r2SCAN+rVV10 on r2SCAN geometries predicts that the recoil ejection of HfBr3 from the surface of clean amorphous HfO2 after addition of HBr at 7.5 nm⁻² (outward-normal kick to the whole HfBr3 group, 2 Hf-Br and 1 Hf-O bonds to the surface, Hf 1.29 Å below the highest atom, 1.19 nm² cell, 0 K) (remark: not checked against measurements; a learned potential made the glass) has a frozen-atom removal energy (to take neutral HfBr3 far away with every atom frozen) of 7.32 eV.

r2SCAN+rVV10 predicts that a surface Ti atom (bonded to 5 N and H; 0.1 Å below the adsorbate-free surface's top heavy atom; one of 3 alike) beside the adsorbed product of the step SiH3(NSi2H6) → SiH3* + NSi2H6* on bare TiN(100) (coverage 0.86 per nm²) (remark: the program warned about the relaxation's electronic state; the product may have lower forms) has a shortest bond length Ti-N of 2.04 Å, a longest bond length Ti-N of 2.15 Å and a bond length Ti-H of 2.11 Å.

PBEsol ΔSCF on r2SCAN+rVV10 geometries predicts that an Al atom (bonded to 2 C and Cl, and to O of the surface) of intact adsorbed AlMe2Cl on low quartz SiO2(10-10) with 7.6 vicinal hydroxyls per nm² (adsorption density 0.76 nm⁻²) (remark: not checked against measurements) has a core-level Al 2p3/2 binding-energy shift (relative to Al bonded to 2 C and Cl in gaseous AlMe2Cl) of -1.45 eV.

PBEsol predicts that the Re cluster of 3 atoms on the hydroxylated α-Al2O3(0001) surface, with 15.3 bridging OH per nm² (unreacted adsorbed state) (remark: the same calculation in r2SCAN+rVV10 missed its lab check; may include a change of the surface itself; the flat form isn't level) has an energy of the heaped or upright form less the flat-lying form of -0.91 eV.

r2SCAN with HSE06 band edges gives Na on Si's site in HfSiO4 in I41/amd (in the growth that favours it most, with chemical potentials relative to the elements of -2.61 eV for Na and -7.1 eV for Si) (remark: not converged with the cell's size; not checked against measurements) a formation energy with Fermi level at valence band top (charge +3) of 3.23 eV, a formation energy with Fermi level at valence band top (charge +2) of 4.11 eV, a formation energy with Fermi level at valence band top (charge +1) of 5.35 eV, a formation energy with Fermi level at valence band top (charge 0) of 7.08 eV, a formation energy with Fermi level at valence band top (charge -1) of 9.70 eV and a formation energy with Fermi level at valence band top (charge -2) of 11.95 eV.

DD-PBE0 on HSE06 geometries predicts that Ni on Zr's site in monoclinic ZrO2 in P21/c (charge -2, spin 1, about C1 symmetry, nucleus: O with 2 Zr at 2.01 to 2.09 Å and 1 Ni at 2.11 Å, 2.11 Å from the atom with the most spin) has an isotropic ¹⁷O hyperfine coupling a of -20.0 MHz, an axial ¹⁷O hyperfine coupling b (A∥ = a + 2b) of -3.71 MHz, a quadrupole coupling eQVzz/h of ¹⁷O of -1.82 MHz and a net spin on the atom (in its Voronoi cell) of 0.036 electrons.

transition-state theory on PBE0-D3(BJ) on r2SCAN+rVV10 geometries gives one H2 molecule in amorphous phase of HfAl2O5 (remark: not checked against measurements; a learned potential made the glass; for the intact gas, which may also react with the glass; may be too low, as a cell with no path isn't counted; uncertain by an order of magnitude or more; a real film may be far more permeable; in some cells one of the path's saddles is unconfirmed, so the barrier may be too low) a log10 of the permeability in mol/(m s Pa) (dilute gas, 25 °C, median over 4 cells) of -41.6, a log10 of the permeability in mol/(m s Pa) (dilute gas, 200 °C, median over 4 cells) of -31.2 and a log10 of the permeability in mol/(m s Pa) (dilute gas, 400 °C, median over 4 cells) of -26.0.

detailed balance with unit sticking on r2SCAN+rVV10//rev-vdW-DF2 gives Al(hfac)I2 adsorbed on Al/Cu-terminated θ-CuAl2(101) (hfac: hexafluoroacetylacetonate) (remark: the same calculation in rev-vdW-DF2 missed its lab check on binding energies; some starts fell apart, so it may be short-lived) a log10 of the desorption rate constant in s⁻¹ (200 °C) of -2.9, a log10 of the desorption rate constant in s⁻¹ (300 °C) of 0.9 and a log10 of the desorption rate constant in s⁻¹ (400 °C) of 3.5.

PBEsol predicts that Sc on Mo's site at the ⟨100⟩ edge dislocation in Mo in Im-3m (Burgers vector ⟨100⟩, line along ⟨011⟩, glide plane (011), one defect per 8.9 Å of line) has a distance from Sc to its nearest atom (at the core) of 2.57 Å, a Löwdin charge of Sc (at the core) of 0.32 e, a distance of its best site from the core's centre of 1.3 Å and an excess Voronoi volume of its best site in the clean core of 23.7 %.

r2SCAN+rVV10 predicts that the reaction La(CF3COO)* + F* + CF3COOH(g) → La(CF3COO)2* + HF(g) at a top La atom (originally bonded to 9 F) on (0001) facet of LaF3 (1.33 nm² surface cell) (remark: not checked against measurements) has a reaction energy of the ligand's uptake of -0.39 eV.

HSE06 gives Ga replacing As near the interface between pseudomorphic In0.5Ga0.5As and the InP(001) substrate (1.0 Å from interface 1 on the In0.5Ga0.5As side, at a site with 1 Ga and 3 In nearest neighbours) (remark: one site in one model; not converged with the cell's size; this method missed its lab check) a vertical level above valence band of In0.5Ga0.5As (charge 0 to -1) of 0.72 eV, a relaxation energy after the vertical transition (charge 0 to -1) of 0.25 eV, a vertical level above valence band of In0.5Ga0.5As (charge -1 to 0) of 0.26 eV, a relaxation energy after the vertical transition (charge -1 to 0) of 0.21 eV and a mass-weighted displacement ΔQ between the charge states (0/-1) of 3.8 amu^½ Å.

TASK predicts that a near-interface O vacancy with 2 N substituted for 2 O beside it, for amorphous HfO2 on amorphous In3GaZn2O8 (z = 0.5 Å into amorphous In3GaZn2O8, with z = 0 at interface 1) (remark: one site in one model; one charge is only metastable; the glass itself may hold the carrier; involves a charge at which two N have bonded as N2 or its anion; the defect moves or rebonds away from this site; a nearby site is lower; a lower state of another sort isn't counted; the same calculation in HSE06 missed its lab check) has a transition level above valence band of amorphous In3GaZn2O8 (+5/+4) of 2.88 eV.